According to r²SCAN, Sc3Mg3Pt2 (P-62m) has a net moment of 0.0 μB/atom.